Calculations on the etch step *AlCl + HCl(g) → *AlCl-Cl + H (on 1 N), where Cl is shared with Al (HCl splitting its H-Cl bond; once the site has reacted with 1 HCl) on bare AlN(10-10) (0.93 nm² cell) with RPBE//r2SCAN+rVV10 (remark: not checked against measurements; a barrierless path may exist; a higher saddle may lie on the way; other bonds change too; the molecule first splits at other atoms; the product isn't quite the equation's; the saddle covers only a later part of the step; the saddle covers only part of the step) yield a reverse barrier of 0.06 eV.

Calculations on a normal Si–N bond at the polar-face nitrided SiO$_2$/4H-SiC interfaces (0.3 Å into the amorphous SiO2 from interface 1, the Si face, (0001), of 4H-SiC against nitrided SiO2, total charge 0, reaction: Si-N + HF → Si-F + H-N) with r2SCAN (remark: one path at one site in one model; an end point may not be fully relaxed; more than one step, with one saddle converged; not checked against measurements) yield a reverse barrier of 0.82 eV.

Calculations on a Si dangling bond (backed by two Si and one Ge, a model of the Pb1 centre) near the interface of SiO$_2$ layer on Si$_{0.75}$Ge$_{0.25}$(001) strained to match silicon in-plane (1.0 Å into the Si0.75Ge0.25 from interface 1, total charge 0, reaction: Si• + H2S → Si-SH + H) with r2SCAN+rVV10 (remark: one path at one site in one model; an end point may not be fully relaxed; the end is hardly a minimum; not checked against measurements) yield a reverse barrier of 0.01 eV and a reaction energy (final less initial state) of 1.70 eV.

With HSE06-D3(BJ)//r2SCAN+rVV10 with a CCSD(T) cluster correction, we obtain for the etch step (*Si)Si(OH)3 + H2O(g) + H2O(g) → *SiH + H2O(g) + Si(OH)4(g) (H2O breaking the last Si-Si back bond, with a second H2O as the proton's relay; once the site has reacted with 2 H2O) on H-covered Si(110) with one adatom bound to each topmost Si (simulation box with 1.25 nm² in-plane area) (remark: r2SCAN+rVV10 missed its lab check on barriers; a lower path may exist; in some methods the barrier is that of a needless saddle; may include the relief of strain in an etched pit; the relay never takes the proton) a reverse barrier (from an intermediate) of 3.73 eV.

Calculations on the etch step (*N)3Si(NH2) + HCl(g) → (*N)3SiCl + NH3(g) (HCl replacing NH2) on β-Si$_3$N$_4$(10$\bar{1}$0) (NH$_2$: 4.5 nm⁻², NH: 4.5 nm⁻²) (simulation box with 1.32 nm² in-plane area) with RPBE//r2SCAN+rVV10 (remark: r2SCAN+rVV10 missed its lab check on barriers; a higher saddle may lie on the way; a lower path may exist; the saddle covers only a later part of the step; the saddle covers only part of the step) yield a reverse barrier (from the adsorbed products) of 0.79 eV.

With RPBE//r2SCAN+rVV10, we obtain for the reaction O-AlMe(OiPr)* + NH2 → O-AlMe(OCMe2)* + NH3 (hydrogen abstraction by a radical; following O-H* + AlMe2(OiPr) → O-AlMe(OiPr)* + CH4; the grafted Al is bonded to one O and one OH of the surface) on α-cristobalite SiO$_2$(101) surface with 4.9 single silanol groups/nm² (simulation box cross-sectional area: 1.63 nm2) (remark: not checked against measurements; depends by tenths of an eV on whether the radical is hydrogen-bonded; depends on whether the radical takes a hydrogen bond; other bonds change too; the saddle may be that of another motion) a reverse barrier (from the adsorbed products) of 1.06 eV and an overall barrier (largest rise from any state to a later one, desorption included) of 0.77 eV.

With RPBE//r2SCAN+rVV10, we obtain for the etch step *HfF5 + *O + HF(g) + HF(g) → *HfF5-F + *O-H + HF(g) (HF splitting its H-F bond over HfF5 and O, with a second HF as the proton's relay) on amorphous HfO$_2$ (6.7 F nm⁻²) (at a site where one Hf atom starts bonded to F at 1.89, F at 2.06, F at 2.09, F at 2.15, F at 2.16, O at 1.96 Å, 1.19 nm² cell) (remark: not checked against measurements; one patch of a glass that a learned potential made; one site of one small amorphous model; the barrier may be largely the molecule's release from another site; the surface is metastable, as it has a lower form) a reverse barrier (from the adsorbed products) of 0.68 eV.

With RPBE, we obtain for the •Ga≡As3 defect near the HfO$_2$/GaAs(110) interface (1.0 Å into the GaAs from interface 2, the lower (110) face of GaAs against HfO2, total charge 0, reaction: Ga• + NH3 → Ga-NH2 + H) (remark: one path at one site in one model; the released atom ends up bonded, not free; not checked against measurements) a reverse barrier of 0.77 eV.

Calculations on the reaction Si-H* + SiH2(NEt2)2 → Si-SiH2(NEt2)* + HNEt2 (ligand exchange on a hydrogen-ended surface) on hydrogen-terminated (100) surface of Si$_{0.5}$Ge$_{0.5}$ (2×1 reconstruction, one H per dimer atom) (slab model with a 1.22 nm² lateral cell) with ωB97M-V//r2SCAN+rVV10 (remark: not checked against measurements; a higher saddle may lie on the way; a lower path may exist; one random arrangement of the alloy; the by-product is still bonded; the saddle covers only part of the step) yield a reverse barrier (from the adsorbed products) of 0.36 eV.

With HSE06-D3(BJ)//r2SCAN+rVV10, we obtain for the reaction Si2H6(g) → SiH3* + SiH3* (dissociative adsorption; SiH3 goes to the In atom and SiH3 to the As atom) at a threefold atom at the trench's edge and the dimer atom that it bears (bare In and bare As) on clean InAs(001)-β2(2×4) (2.96 nm² cell) (remark: r2SCAN+rVV10 missed its lab check on barriers; the path's product lies well above the lowest) a reverse barrier of 0.87 eV.

With HISS, we obtain for a Ge dangling bond back-bonded to three O atoms near the GeO$_2$/Ge(001) interface (3.7 Å into the amorphous GeO2 from interface 2, total charge 0, reaction: Ge• + H2O → Ge-OH + H) (remark: one path at one site in one model; the released atom ends up bonded, not free; not checked against measurements) a reverse barrier of 1.73 eV.

Calculations on the reaction OH* + MeSO3H → O3SMe* + H2O (surface group's replacement) on hydroxylated bixbyite Y$_2$O$_3$(111), OH_br density = 3.1 nm⁻² (br = bridging) (slab model with a 1.94 nm² lateral cell) with rev-vdW-DF2//r2SCAN+rVV10 (remark: not checked against measurements; a barrierless path may exist; a higher saddle may lie on the way; a lower path may exist; the product isn't quite the equation's; the saddle covers only a later part of the step; the saddle covers only part of the step; the saddle may be that of another motion) yield a reverse barrier (from the adsorbed products) of 0.75 eV.

With HSE06-D3(BJ)//r2SCAN+rVV10, we obtain for the reaction Si2H6(g) → SiH3* + SiH3* (dissociative adsorption; SiH3 goes to the P atom and SiH3 to the In atom) at the two atoms of one dimer (bare In and bare P) on clean (2×4)-reconstructed (001) surface of InP with mixed dimers (slab model with a 2.77 nm² lateral cell) (remark: r2SCAN+rVV10 missed its lab check on barriers; the path's product lies well above the lowest) a reverse barrier of 0.61 eV.

Calculations on the etch step (*Ge)GeF3 + HCl(g) → *GeH + GeClF3(g) (HCl breaking the last Ge-Ge back bond; once the site has reacted with 2 F2) on germanium (100) surface in the 2×1 reconstruction with one fluorine atom at each end of every dimer (simulation box with 1.28 nm² in-plane area) with rev-vdW-DF2//r2SCAN+rVV10 (remark: r2SCAN+rVV10 missed its lab check on barriers; may include the relief of strain in an etched pit; other bonds change too) yield a reverse barrier (from the adsorbed products) of 0.58 eV.

With RPBE//r2SCAN+rVV10, we obtain for the reaction O-Zr(NMe2)3* + H2O → O-Zr(NMe2)2(OH)* + HNMe2 (co-reactant's ligand exchange; following O-H* + Zr(NMe2)4 → O-Zr(NMe2)3* + HNMe2; the grafted Zr is bonded to one O and two OH of the surface) on hydroxylated (0001) slab of hexagonal La$_2$O$_3$ bearing 10.0 OH per square nanometer of surface (slab model with a 1.20 nm² lateral cell) (remark: r2SCAN+rVV10 missed its lab check on barriers; a higher saddle may lie on the way; the saddle covers only a later part of the step; the saddle covers only part of the step) a reverse barrier (from the adsorbed products) of -0.02 eV.

With RPBE//r2SCAN+rVV10, we obtain for the reaction In (adatom) + Sb (top layer) → In (top layer) + Sb (adatom) (an adatom's exchange into the top layer) on clean antimony-terminated silicon (001) surface, 2×1 (slab model with a 2.36 nm² lateral cell) (remark: not checked against measurements; its electronic state is in doubt) a reverse barrier (largest rise from a minimum to a saddle) of 0.22 eV.

Calculations on the ligand transfer F* + Si(CH3)4 → CH3* + SiF(CH3)3, which hands CH3 to a top Pb atom (originally bonded to 7 F) on β-PbF$_2$ (111) facet (periodic surface cell, 1.35 nm² in area) with ωB97M-V//r2SCAN+rVV10 (remark: r2SCAN+rVV10 missed its lab check on barriers; a lower path may exist; a surface atom is also pulled from its site; may include a rearrangement of the surface) yield a reverse barrier (from the adsorbed products) of 1.20 eV.

Calculations on a Si dangling bond back-bonded to three O atoms near the SiO$_2$/Si(001) interface (3.1 Å into the amorphous SiO2 from interface 1, total charge 0, reaction: Si-Cl + H2O → Si-OH + HCl) with HISS (remark: one path at one site in one model; the top is that of the reactants' approach, before the bond breaks; the products have a lower arrangement; not checked against measurements) yield a reverse barrier of 0.87 eV.

Calculations on a near-interface Si dangling bond with three Si back-bonds at HfO$_2$/Si(001) (0.6 Å into the Si from interface 1, the upper (001) face of Si against HfO2, total charge 0, reaction: Si-F + H2O → Si-OH + HF) with RPBE (remark: one path at one site in one model; the bonds that change differ from those named; an end point may not be fully relaxed; the path dips below its end; not checked against measurements) yield a reverse barrier of 0.35 eV and a reaction energy (final less initial state) of 0.35 eV.

With HSE06, we obtain for a normal Al–O bond near the interface of SiO$_2$ with the polar faces of Al$_{0.25}$Ga$_{0.75}$N (0.1 Å into the amorphous SiO2 from interface 1, the metal face, (0001), of Al0.25Ga0.75N against SiO2, total charge 0, reaction: Al-O + H2 → Al-H + H-O) (remark: one path at one site in one model; not checked against measurements) a reverse barrier of 0.12 eV.

With HISS, we obtain for O-vacancy defect near the interface between SiO$_2$ and GaN(1$\bar{1}$00) (0.7 Å into the amorphous SiO2 from interface 1, total charge 0, reaction: the O vacancy + H2 → 2 H on its cations) (remark: one path at one site in one model; an end point may not be fully relaxed; the end differs between HSE06 and r2SCAN; not checked against measurements) a reverse barrier of 1.19 eV.

Calculations on the reaction O-Zr(NEt2)3* + H2O → O-Zr(NEt2)2(OH)* + HNEt2 (co-reactant's ligand exchange; following O-H* + Zr(NEt2)4 → O-Zr(NEt2)3* + HNEt2; the grafted Zr is bonded to two O of the surface) on hydroxylated m-ZrO$_2$($\bar{1}$11) with 4.5 bridging OH per nm² (simulation box cross-sectional area: 1.33 nm2) with r2SCAN+rVV10 (remark: this method missed its lab check on barriers; other bonds change too; the barrier may be largely the molecule's release from another site) yield a reverse barrier (from the adsorbed products) of 0.97 eV.

Calculations on the reaction SiH2Cl2(g) → SiHCl2* + H* (dissociative adsorption; SiHCl2 goes to the Sn atom and H to the Ge atom) at the two atoms of one dimer (bare Ge and bare Sn) on otherwise H-terminated Ge(001)-(2×1) (slab model with a 2.56 nm² lateral cell) with RPBE//r2SCAN+rVV10 (remark: r2SCAN+rVV10 missed its lab check on barriers; one fragment hasn't reached its own site; the product isn't quite the equation's; the saddle may be that of another motion) yield a reverse barrier (from an intermediate) of 0.64 eV.

With RPBE//r2SCAN+rVV10, we obtain for the etch step *GaBr2 + Br2(g) → *GaBr2-Br + Br (on 1 P), where Br is shared with Ga (Br2 splitting its Br-Br bond; once the site has reacted with 2 Br2) on bare GaP(110) (1.25 nm² cell) (remark: not checked against measurements; a barrierless path may exist; a higher saddle may lie on the way; a lower path may exist; the molecule first splits at other atoms; the saddle covers only a later part of the step; the saddle covers only part of the step) a reverse barrier of 0.08 eV.

Calculations on a Ge dangling bond (backed by two Si and one Ge) near the interface of SiO2 on relaxed Si0.5Ge0.5(001) (0.9 Å into the Si0.5Ge0.5 from interface 1, total charge 0, reaction: Ge-H → H in one of that atom's back bonds) with HSE06 (remark: one path at one site in one model; the products have a lower arrangement; this method missed its lab check) yield a reverse barrier of 0.22 eV and a reaction energy (final less initial state) of 1.42 eV.

Calculations on a Si dangling orbital (•Si≡Ge2Si) in the near-interface region of HfO$_2$/SiO$_2$ on (001)-oriented Si$_{0.75}$Ge$_{0.25}$ strained to the Si lattice (0.6 Å into the Si0.75Ge0.25 from interface 4, the lower (001) face of Si0.75Ge0.25 against SiO2, total charge -1, reaction: Si-H → bare Si + H in a nearby bond) with r2SCAN (remark: one path at one site in one model; the bonds that change differ from those named; the same calculation in HSE06 missed its lab check) yield a reverse barrier of 0.45 eV.

Calculations on the ligand transfer O* + TiF4 → O-TiF3* + F*, which hands F to a top Al atom (originally bonded to 3 O) on clean a-Al$_2$O$_3$ (periodic surface cell, 1.11 nm² in area) with RPBE//r2SCAN+rVV10 (remark: not checked against measurements; a higher saddle may lie on the way; includes a rearrangement of the surface; one patch of a glass that a learned potential made) yield a reverse barrier of 0.68 eV.

Calculations on an In dangling bond (backed by two As and two O) near the Al$_2$O$_3$/In-terminated InAs(001) interface (1.0 Å into the InAs from interface 1, the upper cation-terminated (001) face of InAs against Al2O3, total charge 0, reaction: In• + H2O → In-OH + H) with HSE06 (remark: one path at one site in one model; the released atom ends up bonded, not free; the end is hardly a minimum; the climb out of an intermediate well exceeds this barrier; more than one step, with one saddle converged; not checked against measurements) yield a reverse barrier of 0.02 eV.

With r2SCAN, we obtain for a near-interface Si dangling bond with three Si back-bonds at Al$_2$O$_3$/Si(001) (0.5 Å into the Si from interface 2, the lower (001) face of Si against Al2O3, total charge 0, reaction: Si• + NH3 → Si-NH2 + H) (remark: one path at one site in one model; the bonds that change differ from those named; the end is hardly a minimum; the products have a lower arrangement; not checked against measurements) a reverse barrier of 0.01 eV.

With r2SCAN+rVV10, we obtain for the reaction AlMe3 → AlMe2* + Me* (dissociative adsorption) on 0.25 ML O(hcp)/Ru(0001) in the (2×2) phase (slab model with a 1.01 nm² lateral cell) (remark: this method missed its lab check on barriers; a barrierless path may exist; a higher saddle may lie on the way; the saddle covers only a later part of the step; the saddle covers only part of the step) a reverse barrier of 0.52 eV.

Calculations on the etch step *GaF + *N + HF(g) + H2O(g) → *GaF-F + *N-H + H2O(g), where F is shared with Ga (HF splitting its H-F bond over GaF and N, with H2O as the proton's relay) on GaN(0001), with three F for every four top Ga atoms (at a site where one N atom starts bonded to Ga at 1.95, Ga at 1.97, Ga at 1.98, Ga at 1.99 Å, 1.05 nm² cell) with HSE06-D3(BJ)//r2SCAN+rVV10 (remark: not checked against measurements; a barrierless path may exist; a higher saddle may lie on the way; a lower path may exist; other bonds change too; the barrier may be largely the molecule's release from another site; the polar slab has an unscreened field; the product isn't quite the equation's; the saddle covers only a later part of the step; the saddle covers only part of the step) yield a reverse barrier (from the adsorbed products) of 1.31 eV.

Calculations on V_O near the a-Al$_2$O$_3$/a-SiO$_2$ interface (0.9 Å into the amorphous SiO2 from interface 1, total charge 0, reaction: Si-Si + a free H atom → Si• + H-Si, or a bridge of H) with LC-ωPBE (remark: one path at one site in one model; not checked against measurements) yield a reverse barrier of 0.34 eV.